First-principles data

1. clean TiN(100) versus amorphous HfO2 with a surface OH density of 6.7 per nm², initial uptake of tetrakis(dimethylamido)hafnium after the inhibitor pyridine (100 Pa; a layer with a one-molecule gap in each cell wherever it stays), under 10 Pa of precursor: transition-state theory on optB88-vdW//r²SCAN+rVV10 (no better than guessing on published processes) (remark: r2SCAN+rVV10 missed its lab check on sticking probabilities; first steps on ideal surfaces, not a film's selectivity; one patch of a glass that a learned potential made; this approach missed its lab check on selectivity; uptake on TiN(100) is rough) log10 of the uptake rate on TiN(100) over that on HfO2 at 150 °C -28.8, log10 of the uptake rate on TiN(100) over that on HfO2 at 250 °C -25.5, log10 of the uptake rate on TiN(100) over that on HfO2 at 350 °C -23.2